DFT results

Calculations on Re$_{2}$SSe$_{3}$ (space group P3m1) with PBE+D3(BJ) yield a stiffness matrix element C33 of 68.65 GPa, a stiffness matrix element C44 of 21.09 GPa and an isotropic Poisson ratio (VRH) of 0.217.
Calculations on CuAu-type InGaAs$_{2}$ with DFT-r2SCAN yield a stiffness matrix element C33 of 99.04 GPa, a stiffness matrix element C44 of 46.39 GPa, an isotropic Poisson ratio (VRH) of 0.262, a hardness (Vickers, empirical estimate) of 5.460 GPa, an isotropic aggregate V$_{P}$ of 4.542 km s⁻¹ and a transverse elastic wave velocity in the polycrystal of 2.579 km s⁻¹.